1. O dangling bond (backed by one Si) near the interface of SiO2 on Si(111), 4.2 Å deep in amorphous SiO2 measured from interface 1, Fermi level at the VBM of Si, H2 molecules as reservoir: HSE06 (remark: one site in one model; the defect moves or rebonds away from this site; not checked against measurements) formation energy from the H-passivated site (charge +1) 0.24 eV
2. a C dangling bond (backed by three C, a C on a Si site of the top layer) near the interface of SiO2 on the polar faces of 4H-SiC (model 4), 1.1 Å into the 4H-SiC from interface 1, the Si face, (0001), of 4H-SiC against SiO2, Fermi level at the VBM of 4H-SiC, against H2 molecules: r2SCAN (remark: one site in one model; not checked against measurements) formation energy from the H-passivated site (charge +1) 0.67 eV, formation energy from the H-passivated site (charge 0) 1.72 eV, formation energy from the H-passivated site (charge -1) 4.60 eV
3. trivalent silicon center bonded to two Si and one Ge near the boundary between nitrided SiO2 and Si0.75Ge0.25(110) biaxially strained to match silicon, 1.0 Å into the Si0.75Ge0.25 from interface 2, Fermi level at the VBM of Si0.75Ge0.25, against H2 molecules: HISS (remark: one site in one model; not checked against measurements) formation energy from the H-passivated site (charge +1) 1.31 eV, formation energy from the H-passivated site (charge 0) 1.23 eV, formation energy from the H-passivated site (charge -1) 2.19 eV
4. N dangling bond (backed by two Si and one Al) near the interface of Si3N4 on the polar faces of Al0.25Ga0.75N, 1.1 Å into the amorphous Si3N4 from interface 1, the metal face, (0001), of Al0.25Ga0.75N against Si3N4, Fermi level at the VBM of Al0.25Ga0.75N, against H2 molecules: HISS (remark: one site in one model; the carrier is trapped on other atoms nearby; not checked against measurements) formation energy from the H-passivated site (charge 0) 2.31 eV